Calculated properties

BeCdSeTe (Pmm2)
functional: DFT-r2SCAN
mean electronic relative permittivity: 6.809
long-wavelength refractive index (mean over directions): 2.609

In3GaSe4 (R3m)
functional: MS-B86bl
calculated band gap: 0.64 eV

HfTaGaC (P-3m1), +1% biaxial strain in the (11-20) plane
functional: DFT-PBEsol
density of states within about 0.2 eV of the Fermi level: 0.281 states/eV per atom
energy relative to the unstrained cell: 3.328 meV/atom
mean in-plane stress, positive in tension: 3.571 GPa

BaPt2Ga2 (I4/mmm), keeping the BaAu2Ga2 lattice
functional: DFT (LDA)
density of states within about 0.2 eV of the Fermi level: 0.549 states/eV per atom

Ag2CoBr4 (I-42m)
functional: DFT-PBEsol
bulk modulus: 13 GPa

Mg3HgTe4 (P-43m)
functional: optB88-vdW
remark: without LO-TO splitting
highest zone-center phonon frequency: 281 cm-1

KNaSbH (P3m1)
functional: MACE-MPA-0 (machine-learned potential)
shear modulus (Hill average): 7.36 GPa
Young's modulus (Hill average): 19.42 GPa
elastic constant C11: 28.71 GPa
elastic constant C12: 11.98 GPa
elastic constant C13: 8.98 GPa
elastic constant C33: 46.62 GPa

PdCuZnAl (F-43m)
functional: r2SCAN+rVV10
density of states within about 0.2 eV of the Fermi level: 0.258 states/eV per atom
mean Fermi velocity: 12.25 10⁵ m/s